First-principles data

compound  space group  case  functional  remark  result
thallium hexafluoroarsenate  R-3  -  r2SCAN meta-GGA  -  heat of formation -2.34 eV per atom
F6MgZn2  P-31m  holes  HSE06 + spin-orbit coupling  -  S at carrier concentration 1e+18 cm⁻³ and T = 600 K 812 μV K⁻¹; S at carrier concentration 1e+19 cm⁻³ and T = 600 K 614 μV K⁻¹; S at carrier concentration 1e+20 cm⁻³ and T = 600 K 417 μV K⁻¹; S at carrier concentration 1e+21 cm⁻³ and T = 600 K 230 μV K⁻¹
InNOZn  Pmc21  -  r2SCAN meta-GGA  -  phonon band center 317 cm^-1; TD derived from the average phonon frequency 609 K; largest gap in the phonon spectrum 73 cm^-1; ZPE 59.0 meV per atom; specific heat capacity at constant volume cV (T = 298 K) 0.378 kJ/(kg K)
Ca3Sr5Te8  R-3m  -  r2SCAN+rVV10 and r2SCAN  -  band center of the strongest IR absorption 146 cm^-1; IR intensity of the most intense mode 963 km/mol; ΣI_IR 3173 km/mol; highest longitudinal-optic (LO) polar mode frequency 206 cm^-1
beta-PbO2  P42/mnm  -  r2SCAN + spin-orbit coupling  The undoped crystal's own electrons and holes change the coefficient by 10 μV/K or more up to 10²⁰ per cm³ at 300 K, up to 10²¹ at 600 K and up to 10²¹ at 900 K, and the second set's often at heavier doping and lower temperature too. Those values, of which some even have their sign reversed, hang on the overlap, and on giving electrons and holes the same relaxation time. r2SCAN can close a real gap  Seebeck coefficient along a at zero doping and T = 300 K -26 μV K⁻¹; Seebeck coefficient along a at zero doping and T = 600 K -13 μV K⁻¹; Seebeck coefficient along a at zero doping and T = 900 K -10 μV K⁻¹; Seebeck coefficient along c at zero doping and T = 300 K -22 μV K⁻¹; Seebeck coefficient along c at zero doping and T = 600 K -33 μV K⁻¹; Seebeck coefficient along c at zero doping and T = 900 K -35 μV K⁻¹
FeS5U2  C2/c  -  r2SCAN meta-GGA  -  Fe-projected ⟨ωph⟩ 134 cm^-1; U-projected ⟨ωph⟩ 90 cm^-1; S-projected ⟨ωph⟩ 232 cm^-1
O5PSb  C2/c  600 K  r2SCAN meta-GGA  -  median mean free path of heat-carrying phonons 9.8 nm; median vg of heat-carrying phonons 3.3 km s⁻¹; median τph (heat carriers) 2.4 ps
ordered Hf0.25Zr0.75O2  P1  -  r2SCAN meta-GGA  -  per-axis rms displacement of Hf atoms from equilibrium at 298 K 0.053 Å; per-axis rms displacement of Zr atoms from equilibrium at 298 K 0.055 Å; per-axis rms displacement of O atoms from equilibrium at 298 K 0.070 Å
Ba2CoO6U  Fm-3m  -  r2SCAN+U  has imaginary modes  frequency of the most unstable phonon mode -21 cm^-1; phonon cutoff frequency 734 cm^-1
K5Te3  I4/m  holes  HSE06 + spin-orbit coupling  The holes are so heavy that they may hop rather than move in bands, which the calculation assumes  S at carrier concentration 1e+18 cm⁻³ and T = 300 K 707 μV K⁻¹; S at carrier concentration 1e+19 cm⁻³ and T = 300 K 509 μV K⁻¹; S at carrier concentration 1e+20 cm⁻³ and T = 300 K 310 μV K⁻¹; S at carrier concentration 1e+21 cm⁻³ and T = 300 K 111 μV K⁻¹
cesium permanganate  Pnma  electrons  r2SCAN + spin-orbit coupling  The electrons are so heavy that they may hop rather than move in bands, which the calculation assumes  S at carrier concentration 1e+18 cm⁻³ and T = 600 K -833 μV K⁻¹; S at carrier concentration 1e+19 cm⁻³ and T = 600 K -635 μV K⁻¹; S at carrier concentration 1e+20 cm⁻³ and T = 600 K -436 μV K⁻¹; S at carrier concentration 1e+21 cm⁻³ and T = 600 K -239 μV K⁻¹
FePd5  P-62m  -  r2SCAN meta-GGA  -  mean force-constant self-term for Fe 70 N/m; mean force-constant self-term for Pd 147 N/m
TiAuIn  F-43m  -  r2SCAN meta-GGA  signs depend on the cell's orientation  SHG coefficient d14 10.9 pm/V
Mg2ZnN2  I4/mmm  holes  r2SCAN + spin-orbit coupling  The undoped crystal's own electrons and holes change the coefficient by 10 μV/K or more up to 10¹⁸ per cm³ at 600 K and up to 10¹⁹ at 900 K, and the second set's often at heavier doping and lower temperature too. Those values, of which some even have their sign reversed, hang on the gap, and on giving electrons and holes the same relaxation time. r2SCAN usually makes a gap too narrow. HSE06 gives these bands a gap of 1.33 eV  S at carrier concentration 1e+18 cm⁻³ and T = 900 K -81 μV K⁻¹; S at carrier concentration 1e+19 cm⁻³ and T = 900 K 341 μV K⁻¹; S at carrier concentration 1e+20 cm⁻³ and T = 900 K 407 μV K⁻¹; S at carrier concentration 1e+21 cm⁻³ and T = 900 K 216 μV K⁻¹
Ge2MgSe3  Immm  holes  r2SCAN + spin-orbit coupling  The undoped crystal's own electrons and holes change the coefficient by 10 μV/K or more up to 10¹⁹ per cm³ at 900 K, and the second set's often at heavier doping and lower temperature too. Those values hang on the gap, and on giving electrons and holes the same relaxation time. r2SCAN usually makes a gap too narrow. HSE06 gives these bands a gap of 0.88 eV  S at carrier concentration 1e+18 cm⁻³ and T = 600 K 462 μV K⁻¹; S at carrier concentration 1e+19 cm⁻³ and T = 600 K 273 μV K⁻¹; S at carrier concentration 1e+20 cm⁻³ and T = 600 K 123 μV K⁻¹; S at carrier concentration 1e+21 cm⁻³ and T = 600 K 70 μV K⁻¹
Ag4S4Si  C2  -  r2SCAN meta-GGA  has imaginary modes; without LO-TO splitting  ω_max(Γ) 495 cm^-1